| formula | space group | system | method | remark | work function [eV] |
|---|---|---|---|---|---|
| Sc$_2$ZrO(11$\bar{2}$0) slab | P6$_3$/mmc | film 6.3 angstroms in thickness | DFT-PBEsol | - | 3.16 |
| HfMnIrRh(110) slab | F$\bar{4}$3m | film 8.9 angstroms in thickness | DFT-r2SCAN | - | 4.41 |
| Ag$_5$Se(10$\bar{1}$0) slab | P$\bar{6}$2m | film 13.1 angstroms in thickness | AM05 | - | 4.83 |
| PtNi$_4$Cu$_4$(100) slab | I4/mmm | film 7.6 angstroms in thickness | DFT-HSE06 | doubtful | 4.19 |
| Sr$_2$MgAu | - | (110) surface slab, ~8 Å thick, indexed on the ordered crystal's axes, outermost Au replaced by Ag | DFT-PBEsol | - | 2.68 |
| NiCuSb$_2$(10$\bar{1}$0) slab | P$\bar{3}$m1 | film 7.0 angstroms in thickness | DFT (LDA) | - | 4.89 |
| Sc$_5$PtAu$_4$(110) slab | P4/mmm | film 9.4 angstroms in thickness | r2SCAN+SOC | - | 3.66 |
| diiron carbide | - | (010) surface slab, around 10 angstroms thick, outermost iron swapped out for manganese | DFT-HSE06 | doubtful | 4.42 |
| Ni$_8$Cu(110) slab | I4/mmm | film 20.8 angstroms in thickness | SOGGA | - | 4.96 |
| AuCu$_2$NiSn$_2$(100) slab | C2/m | film 13.0 angstroms in thickness | r2SCAN+rVV10 | - | 4.64 |
| BaAu | Pnma | (100) surface, 4.1 Å film | DFT-PBEsol | - | 2.04 |
| CuGa$_2$AsTe$_2$ | - | (100) surface slab, ~10 Å thick, indexed on the ordered crystal's axes, outermost As replaced by Bi | DFT-PBEsol | - | 3.98 |
| Pt$_3$Cu$_4$Al(11$\bar{2}$0) slab | R3m | film 5.4 angstroms in thickness | DFT-r2SCAN | - | 4.70 |
| ZrAu$_2$Ga | - | (110) surface slab, around 9 angstroms thick, outermost gold swapped out for copper | DFT-HSE06 | doubtful: this k-mesh is coarse for a metal | 4.46 |
| Au$_3$In$_3$BiSb$_2$(11$\bar{2}$0) slab | P3m1 | film 9.3 angstroms in thickness | DFT-PBEsol | - | 4.31 |
| MoCo$_2$Pt | - | (100) surface slab, around 7 angstroms thick, outermost cobalt swapped out for nickel | DFT (LDA) | doubtful | 4.97 |
| Pt$_2$Pd$_5$(001) slab | C2/m | film 6.1 angstroms in thickness | WC | - | 4.73 |
| Fe$_3$PtNi$_2$(110) slab | P4/mmm | film 7.3 angstroms in thickness | DFT-PBEsol | - | 4.88 |
| Ru$_3$Al$_2$B$_2$(100) slab | Cmmm | film 6.0 angstroms in thickness | DFT-PBEsol | - | 4.20 |
| Mg$_2$Y$_3$Au$_2$AgIn(110) slab | Amm2 | film 5.8 angstroms in thickness | r2SCAN+D3(BJ)-ATM+SOC | - | 3.29 |
| Hf$_2$TaSSe$_5$ | - | point defect $\mathrm{Bi_{Ta}}$ in a sheet, 1 of 5 replaced | DFT-r2SCAN | - | 5.07 |
| SrMgIn$_3$(100) slab | I$\bar{4}$m2 | film 7.0 angstroms in thickness | DFT-PBEsol | - | 3.80 |
| Co$_2$PtNi$_2$ | - | (110) surface slab, ~7 Å thick, indexed on the ordered crystal's axes, outermost Pt replaced by Mn | DFT-PBEsol | - | 4.65 |
| InAl$_8$(100) slab | I4/mmm | film 4.4 angstroms in thickness | DFT-HSE06 | - | 4.31 |